Simulation summary

- a Ge dangling bond (backed by two Si and one Ge) near the interface of SiO2 on relaxed Si0.25Ge0.75(001), 1.4 Å into the Si0.25Ge0.75 from interface 1, total charge 0, reaction: Ge• + HCl → Ge-Cl + H: r2SCAN (remark: one path at one site in one model; not checked against measurements) reaction energy from separated reactants to separated products 1.53 eV
- dangling bond of Si3≡Si• type near the Si(001)/Si2N2O interface, 1.0 Å into the Si from interface 2, total charge 0, reaction: Si• + HF → Si-F + H: LC-ωPBE (remark: one path at one site in one model; an end point may not be fully relaxed; not checked against measurements) reaction energy from separated reactants to separated products 0.43 eV
- SiO2 on Si0.75Ge0.25(001) with the in-plane lattice parameter of the Si0.75Ge0.25 fixed to that of Si, Si dangling bond (backed by two Si and one Ge, a centre of the Pb family) near the interface, 0.9 Å into the Si0.75Ge0.25 from interface 1, total charge 0, reaction: Si• + HF → Si-F + H: r2SCAN+rVV10 (remark: one path at one site in one model; not checked against measurements) reaction energy from separated reactants to separated products 0.18 eV
- near-interface Ge dangling bond with two Si and one Ge back-bonds at SiO2 on strain-relaxed Si0.5Ge0.5(001), 0.9 Å into the Si0.5Ge0.5 from interface 1, total charge 0, reaction: Ge• + HF → Ge-F + H: RPBE (remark: one path at one site in one model; not checked against measurements) reaction energy from separated reactants to separated products 1.30 eV